Calculated properties

ScMoB$_4$ (space group P6/mmm); r²SCAN; Bader volume averaged over Sc sites: 9.2 Å^3; Bader volume averaged over Mo sites: 11.8 Å^3; Bader volume averaged over B sites: 8.6 Å^3